DFT results

Formula  Symmetry  Functional  Mean plasma energy ħω_p [eV]
hexagonal CoGaHf  P-62m  r²SCAN, from the Fermi surface  2.60
monoclinic N6Sc5Ti  C2/m  r²SCAN, from the Fermi surface  3.95
cubic Al20Cr2Zr  Fd-3m  r²SCAN, from the Fermi surface  2.90
tetragonal Al3Fe4  I4/mmm  r²SCAN, from the Fermi surface  3.06
Rh3Cu2  R-3m  r²SCAN, from the Fermi surface  6.42
SrCu3Al5  Pnma  r²SCAN, from the Fermi surface  4.01
Cu3Au-type Ir3Ti  -  r²SCAN, from the Fermi surface  5.88
cubic Al3Np  Pm-3m  r²SCAN, from the Fermi surface  3.63
tetragonal Co9NdSi4  I4/mcm  r²SCAN, from the Fermi surface  2.29
ZrIrSi  Pnma  r²SCAN, from the Fermi surface  2.88